First-principles data

triclinic MgBi2F12 (space group P-1, #2) by r²SCAN+rVV10 → heat of formation -2.40 eV per atom
hexagonal YPt3B2 (space group P6/mmm, #191) by LDA (remark: doubtful: it includes the strain energy of another functional's geometry) → heat of formation -0.62 eV per atom
trigonal cesium hexachloroplumbate(IV) (space group P-3m1, #164) by mBEEF → heat of formation -1.57 eV per atom
Zn3AsBr3 (space group Pm) by PET-OMAD-S (machine-learned potential) → heat of formation -0.67 eV per atom
monoclinic La3YSc2Se3S3 (space group Cm, #8) by PET-OMAD-S (machine-learned potential) → heat of formation -1.93 eV per atom
orthorhombic Mg2CdZnTe4 (space group Amm2, #38) by r²SCAN-L → heat of formation -0.76 eV per atom
Sr3GaO (space group Pm-3m) by OFR2 → heat of formation -1.28 eV per atom
GaBP2 (space group R3m) by PBEsol → heat of formation -0.16 eV per atom
Nb2Re3 (space group C2/m) by PBEsol → heat of formation -0.07 eV per atom
tetragonal ZrIr2Zn (space group P4/mmm, #123) by LAK → heat of formation -0.77 eV per atom
triclinic Ta2AgCl12 (space group P-1, #2) by rVV10 → heat of formation -1.34 eV per atom
tetragonal CuHg2InSe4 (space group I-42m, #121) by HSE06 → heat of formation -0.45 eV per atom